DFT (r2SCAN) gives Na2NiP2 in Cmcm a ΔHf of -0.5 eV per atom.
rev-vdW-DF2 gives monoclinic Ge7Sb2Se10 in Cm, no. 8 a ΔHf of -0.3 eV per atom.
DFT (r2SCAN) predicts that tetragonal La2NSeF in I-4m2, no. 119 has a ΔHf of -2.7 eV per atom.
DFT (r2SCAN) predicts that trigonal LiAsTe2 in P3m1, no. 156 has a ΔHf of -0.4 eV per atom.
r2SCAN+rVV10 predicts that tetragonal cesium scandium platinum phosphide (CsScPt4P2) in P4/mmm, no. 123 has a ΔHf of -0.8 eV per atom.
DFT (r2SCAN) predicts that BaCd2Sn2 in I4/mmm has a ΔHf of -0.4 eV per atom.
DFT (PBEsol) predicts that Li2RhF in R-3m has a ΔHf of -1.5 eV per atom.
DFT (r2SCAN) gives rhombohedral intermetallic Li2OsGa2 in R-3m, no. 166 a ΔHf of -0.2 eV per atom.